Computed values

Compound  Symmetry  System  Theory  Remark  OH adsorption energy (HSE06+D4) [eV]
(010) pyroxene-type BiGaO₃ surface  -  slab: large  the study of adsorption in HSE06+D4 (starting from r2SCAN's structures)  -  2.25
(20-1) Sm₂O₃ surface  C2/m  -  the study of adsorption in HSE06+D4 (starting from r2SCAN's structures)  -  1.49
(010) CuZnGeO₄ surface  P2₁/c  -  the study of adsorption in HSE06+D4 (starting from r2SCAN's structures)  -  1.45
(001) Li₂BiSbO₆ surface  C2  slab: large  the study of adsorption in HSE06+D4 (starting from r2SCAN's structures)  -  2.45
(0001) hexagonal perovskite Ba₅Ta₄O₁₅ surface  -  slab: large  the study of adsorption in HSE06+D4 (starting from r2SCAN's structures)  at this coverage  2.80
(111) Sc₄Hf₃O₁₂ surface  P-1  slab: large  the study of adsorption in HSE06+D4 (starting from r2SCAN's structures)  -  1.85
(10-14) MgHfO₃ surface  R-3  slab: large  the study of adsorption in HSE06+D4 (starting from r2SCAN's structures)  -  1.51
(0001) GaAl₃O₆ surface  R-3c  slab: large  the study of adsorption in HSE06+D4 (starting from r2SCAN's structures)  -  1.36
(001) Bi₂CuO₄ surface  P4/ncc  slab: large  the study of adsorption in HSE06+D4 (starting from r2SCAN's structures)  -  1.34
(010) YBiTeO₆ surface  P2₁2₁2₁  slab: large  the study of adsorption in HSE06+D4 (starting from r2SCAN's structures)  -  2.06
(001) trirutile Cr₂WO₆ surface  -  slab: large  the study of adsorption in HSE06+D4 (starting from r2SCAN's structures)  -  0.21